Relaxed structures from a DFT study of Cl on C's site next to vanadium (V, which isn't a vacancy) on Si's site in SiC (P63mc)

They can include metastable forms and reference structures, such as a clean host or a free molecule. Learned potentials proposed many of the starting structures, and made any amorphous part.

A periodic cell (C79ClSi79V, charge -1, net moment 3 μB), relaxed in HSE06:
160
Lattice="-6.1558 10.6622 0 7.6948 -2.6655 -10.0772 -12.3116 -5.3311 0" pbc="T T T"
Si -9.216 -0.006 -10.063
Si -0.002 0.012 -10.067
Si 4.609 2.66 -10.074
Cl -3.089 5.335 -8.312
C -6.151 -5.314 -8.183
C -3.098 -5.322 -8.186
C -7.675 -2.67 -8.183
C -4.612 -2.662 -8.187
C -1.539 -2.659 -8.185
C 1.518 -2.637 -8.2
C 4.632 -2.637 -8.198
C -9.227 -0.018 -8.178
C -6.156 -0.02 -8.185
C -3.084 -0.005 -8.184
C 0.003 0.025 -8.18
C 3.082 -0.007 -8.194
C -4.645 2.638 -8.203
C -1.576 2.604 -8.241
C 1.602 2.634 -8.234
C -10.771 2.674 -8.186
C -7.71 2.659 -8.193
C -6.2 5.335 -8.203
C 0.049 5.394 -8.236
Si -4.623 -6.22 -7.557
Si -3.081 -3.544 -7.552
Si -0.01 -3.546 -7.56
Si -7.701 -0.895 -7.554
Si -1.527 -0.869 -7.562
Si 4.626 -0.858 -7.562
Si 1.518 -0.847 -7.56
Si -6.185 1.745 -7.566
Si -9.246 1.754 -7.561
Si -3.078 1.774 -7.571
Si 3.095 1.77 -7.578
Si -7.741 4.435 -7.566
Si 0.01 7.109 -7.564
Si -6.142 -3.541 -7.545
Si -4.612 -0.895 -7.549
Si 0.024 1.86 -7.536
Si -4.867 4.304 -7.497
Si 1.498 4.385 -7.538
Si -3.081 7.395 -7.492
Si -0.916 4.086 -7.346
C -7.699 -6.219 -5.671
C -9.234 -3.559 -5.677
C -3.081 -3.551 -5.651
C -7.689 -0.892 -5.66
C -1.536 -0.887 -5.666
C 1.538 -0.888 -5.663
C -12.31 1.774 -5.663
C -9.234 1.775 -5.662
C -6.159 1.775 -5.675
C -3.075 1.788 -5.675
C -10.776 4.441 -5.665
C -7.698 4.44 -5.675
C -4.633 4.437 -5.672
C -6.151 7.106 -5.672
C -3.077 7.122 -5.669
C -6.146 -3.548 -5.645
C -10.749 -0.884 -5.639
C -4.613 -0.894 -5.648
C 0.005 1.759 -5.639
C -1.519 4.435 -5.628
Si -3.072 0.012 -5.052
Si -3.068 5.325 -5.066
Si -6.162 -5.333 -5.046
Si -7.703 -2.67 -5.044
Si -4.612 -2.664 -4.985
Si -1.534 -2.663 -5.048
Si -12.286 0 -5.008
Si -9.221 0 -5.025
Si -6.156 0 -5.043
Si -0.001 -0.004 -5.025
Si 3.074 0.005 -5.04
Si -4.616 2.645 -5.035
Si -13.831 2.673 -5.03
Si -10.771 2.664 -5.038
Si -7.699 2.662 -5.044
Si -1.528 2.651 -5.01
Si 1.538 2.665 -5.037
Si -9.234 5.328 -5.045
Si -6.174 5.339 -5.03
Si -4.629 8.007 -5.03
C -9.24 -5.333 -3.152
C -7.717 -2.673 -3.17
C -6.158 0.019 -3.17
C -3.072 0.033 -3.18
C -13.854 2.659 -3.152
C -7.694 2.666 -3.162
C -4.619 2.668 -3.156
C -12.338 5.312 -3.177
C -9.22 5.318 -3.176
C -6.156 5.332 -3.154
C -3.082 5.331 -3.174
C -7.668 7.991 -3.178
C -4.609 7.996 -3.156
C -10.778 -2.667 -3.146
C -4.607 -2.667 -3.06
C -12.304 0.008 -3.13
C -9.227 0.005 -3.135
C -0.002 -0.005 -3.136
C -10.773 2.666 -3.149
C -1.54 2.668 -3.133
Si -10.777 -4.442 -2.513
Si -7.699 -4.442 -2.526
Si -12.311 -1.773 -2.511
Si -9.244 -1.777 -2.51
Si -6.222 -1.742 -2.513
Si -3.002 -1.723 -2.537
Si -13.854 0.884 -2.518
Si -10.765 0.894 -2.504
Si -7.693 0.898 -2.507
Si -4.617 0.886 -2.526
Si -1.535 0.896 -2.503
Si -12.317 3.545 -2.511
Si -9.228 3.549 -2.517
Si -15.388 3.553 -2.516
Si -6.161 3.552 -2.523
Si -3.082 3.555 -2.52
Si -10.785 6.136 -2.531
Si -7.7 6.224 -2.519
Si -4.614 6.221 -2.523
Si -6.144 8.883 -2.509
C -6.369 -1.66 -0.696
C -2.845 -1.629 -0.724
C -10.794 5.968 -0.718
C -10.777 -4.439 -0.62
C -12.322 -1.759 -0.62
C -9.288 -1.776 -0.618
C -13.864 0.872 -0.626
C -10.774 0.894 -0.615
C -7.71 0.927 -0.617
C -4.616 0.895 -0.634
C -1.517 0.942 -0.612
C -15.38 3.548 -0.624
C -12.343 3.507 -0.62
C -9.218 3.527 -0.633
C -6.159 3.554 -0.638
C -3.088 3.558 -0.626
C -13.864 6.214 -0.634
C -7.695 6.223 -0.628
C -4.609 6.222 -0.637
V -10.736 7.994 -0.578
C -6.1 8.884 -0.627
Si -10.799 -2.66 -0.002
Si -7.728 -2.654 -0.038
Si -13.849 -2.638 0
Si -12.311 0.009 0
Si -9.234 0.005 -0.003
Si -6.181 0.014 -0.034
Si -3.051 0.021 -0.031
Si -0.002 -0.001 -0.001
Si -13.86 2.641 0
Si -10.772 2.672 -0.001
Si -4.626 2.668 -0.01
Si -15.396 5.327 -0.009
Si -12.321 5.3 -0.036
Si -9.248 5.298 -0.023
Si -6.145 5.328 -0.014
Si -7.656 8.026 -0.019

A periodic cell (C79ClSi79V, net moment 2 μB), relaxed in HSE06:
160
Lattice="-6.1558 10.6622 0 7.6948 -2.6655 -10.0772 -12.3116 -5.3311 0" pbc="T T T"
Si -0.014 -5.321 -10.071
Si 1.526 -2.628 -10.073
Si 4.631 -2.627 -10.076
Si -3.075 -0.01 -10.074
Si 0.024 -0.003 -10.062
Si 1.568 2.65 -10.062
Si 0.012 5.335 -10.069
Si -4.891 2.514 -9.971
Si -3.08 5.64 -9.969
Si -1.05 2.388 -9.872
C -6.155 -5.329 -8.192
C -3.078 -5.332 -8.194
C -7.691 -2.668 -8.193
C -4.614 -2.663 -8.193
C -1.538 -2.664 -8.196
C 1.54 -2.661 -8.185
C 4.617 -2.662 -8.192
C -9.235 0.001 -8.187
C -6.167 -0.004 -8.193
C -3.074 0.003 -8.195
C 0.004 -0.018 -8.172
C 3.075 0.003 -8.194
C -10.778 2.664 -8.194
C -7.707 2.66 -8.194
C -4.639 2.657 -8.165
C 1.562 2.671 -8.17
C -6.156 5.336 -8.195
C 0.002 5.331 -8.185
C -3.078 5.351 -8.162
C -1.54 2.669 -8.126
Si -4.618 -6.221 -7.557
Si -6.154 -3.551 -7.556
Si -3.075 -3.552 -7.559
Si -0.005 -3.547 -7.554
Si -7.701 -0.898 -7.552
Si -4.619 -0.885 -7.565
Si -1.536 -0.895 -7.552
Si 4.613 -0.883 -7.562
Si -9.245 1.775 -7.553
Si -7.697 4.44 -7.564
Si 0.001 7.113 -7.553
Si 1.541 -0.888 -7.545
Si -6.191 1.758 -7.529
Si -3.078 1.766 -7.547
Si 0.031 1.762 -7.546
Si 3.091 1.778 -7.547
Si -1.527 4.45 -7.542
Si 1.548 4.441 -7.547
Si -4.633 4.452 -7.55
Si -3.078 7.143 -7.525
C -7.71 -6.227 -5.691
C -9.229 -3.557 -5.654
C -6.164 -3.548 -5.674
C -3.067 -3.548 -5.678
C -10.772 -0.888 -5.656
C -7.697 -0.89 -5.659
C -4.617 -0.871 -5.694
C -1.541 -0.886 -5.661
C 1.537 -0.891 -5.657
C -12.315 1.778 -5.662
C -9.236 1.776 -5.66
C -6.161 1.775 -5.656
C -3.076 1.781 -5.664
C -10.772 4.432 -5.676
C -7.68 4.435 -5.696
C -4.611 4.441 -5.669
C -1.535 4.447 -5.659
C -6.156 7.108 -5.663
C -3.082 7.109 -5.65
C 0.012 1.772 -5.649
Si -6.162 -5.334 -5.043
Si -10.766 -2.667 -5.032
Si -7.688 -2.67 -5.035
Si -4.615 -2.658 -5.045
Si -1.545 -2.666 -5.04
Si -12.307 0.005 -5.034
Si -9.232 0.001 -5.034
Si -6.153 -0.004 -5.04
Si -3.083 0.001 -5.043
Si -0.002 -0.002 -5.034
Si 3.078 -0.006 -5.039
Si -13.852 2.671 -5.038
Si -10.775 2.672 -5.039
Si -7.698 2.672 -5.039
Si -4.616 2.664 -5.042
Si -1.531 2.665 -5.041
Si -9.227 5.33 -5.044
Si -6.158 5.328 -5.044
Si -3.076 5.329 -5.035
Si -4.624 7.997 -5.032
C -4.613 -2.473 -3.205
C -6.168 0.022 -3.151
C -3.063 0.034 -3.152
C -7.682 2.647 -3.153
C -4.611 2.666 -3.158
C -1.53 2.677 -3.153
C -12.484 5.233 -3.203
C -9.066 5.241 -3.206
C -6.119 5.33 -3.156
C -3.072 5.32 -3.152
C -9.274 -5.334 -3.149
C -10.771 -2.664 -3.145
C -7.69 -2.668 -3.137
C -12.306 0.003 -3.149
C -9.234 0.001 -3.146
C -0.012 -0.001 -3.147
C -13.873 2.633 -3.149
C -10.777 2.671 -3.146
C -7.699 7.998 -3.147
C -4.624 7.993 -3.147
V -10.775 6.219 -2.931
Si -7.725 -4.466 -2.538
Si -10.792 -4.443 -2.525
Si -12.306 -1.771 -2.521
Si -9.231 -1.777 -2.52
Si -6.146 -1.747 -2.538
Si -3.082 -1.743 -2.54
Si -13.854 0.873 -2.525
Si -10.771 0.894 -2.522
Si -7.693 0.893 -2.525
Si -4.617 0.893 -2.529
Si -1.536 0.905 -2.526
Si -15.4 3.549 -2.527
Si -12.346 3.541 -2.539
Si -9.209 3.55 -2.536
Si -6.149 3.552 -2.531
Si -3.075 3.55 -2.524
Si -7.668 6.204 -2.536
Si -4.602 6.214 -2.52
Si -6.163 8.883 -2.521
C -10.791 -4.437 -0.628
C -12.308 -1.773 -0.628
C -9.235 -1.775 -0.625
C -6.172 -1.752 -0.625
C -13.849 0.874 -0.629
C -10.773 0.889 -0.626
C -7.695 0.889 -0.627
C -4.616 0.892 -0.627
C -1.533 0.901 -0.629
C -12.33 3.529 -0.624
C -9.236 3.507 -0.642
C -6.139 3.547 -0.638
C -15.4 3.55 -0.628
C -3.073 3.551 -0.628
C -13.891 6.223 -0.624
Cl -10.771 6.216 -0.599
C -7.644 6.248 -0.64
C -4.598 6.217 -0.625
C -9.218 8.909 -0.625
C -6.158 8.888 -0.624
Si -13.845 -2.656 0.001
Si -10.777 -2.662 0
Si -12.307 -0.003 0
Si -9.233 0.005 -0.002
Si -0.007 0 0
Si -13.883 2.631 0
Si -4.61 2.67 -0.004
Si -15.441 5.322 0.001
Si -3.073 5.324 0
Si -4.623 7.988 0.001
